In experiments on ZnO (F-43m), the band gap is 3.27 eV (zinc blende). At the HSE06@PBE level, zinc-blende ZnO shows a computed minimum direct energy gap of 2.436 eV. At the HSE06@PBE level, a free-standing 2D crystal of W3MoS8 (ε_yy = +2%, other strain components zero, y in-plane and ⊥ shortest lattice vector) shows a computed minimum direct energy gap of 2.263 eV. According to HSEsol, a sheet of AgBiPCl (+1% biaxial strain in its plane) has a computed minimum direct energy gap of 1.407 eV. At the LDA level, Ge2Bi2Te5 (space group Cm) ((001) biaxial strain, ε = +1.6%) (remark: doubtful: the gap is so narrow that the bands may be crossed or inverted) shows a computed minimum direct energy gap of 0.213 eV. Measurements on unstrained SnO2 (rutile, P42/mnm) find a band gap of 3.7 eV (0 K). At the PBE+D3 level, SnO2 (space group P63mc) (+4.5% biaxial strain in the (0001) plane, other dimensions held) shows a computed minimum direct energy gap of 0.386 eV. At the mBJ level, BiIn2GaSe6 (space group R3) shows a computed minimum direct energy gap of 1.451 eV. According to PW91, orthorhombic bismuth trifluoride has a computed minimum direct energy gap of 5.205 eV. According to HSE06@PBE, Zn3SSeTe (space group Cm) (under uniaxial strain of -2.4% in the [010] direction, other dimensions fixed) has a computed minimum direct energy gap of 1.829 eV.